| Formula | Symmetry | Case | Method | Remark | Result |
|---|---|---|---|---|---|
| BaMg3La2 | P4/mmm | - | PET-MAD-S 1.6 (machine-learned potential) | - | lowest Γ-point phonon frequency excluding acoustic modes (imaginary reported as negative) 54.72 cm^-1 |
| Ti2Ru | P4/mmm | V_Ti (q = 0) (14-fold site), 24 atoms per supercell | DFT (r2SCAN) | - | average nearest-neighbor outward relaxation at the defect site -0.010 Å; maximum displacement of a host atom from its unrelaxed position 0.040 Å |
| Pt2In3 | P-3m1 | - | v2-sregTM | - | density of states within about 0.2 eV of the Fermi energy 0.236 states/eV per atom |
| K3DyV2O8 | P-3m1 | - | AM05+U | not the ground state | largest single-site spin moment (m_max) 4.939 μB |
| Sr2Cu3Al6 | P31m | neutral N interstitial, 33-atom cell, from the pure elements | r²SCAN+rVV10 | - | ΔEf -1.36 eV |
| Au2Ag3 | R-3m | (0001) surface, 11.8 Å film | DFT-PBEsol | - | computed band gap 0.00 eV |
| O2I | P21/c | neutral O interstitial, 24-atom cell | r²SCAN+D3(BJ) | - | maximum displacement of a host atom from its unrelaxed position 0.379 Å |
| Y8C4Bi | C2/m | (110) surface plane, film thickness 6.9 Å | hybrid DFT (HSE06) | doubtful: it includes the strain energy of another functional's geometry | specific surface energy 1.16 J m⁻² |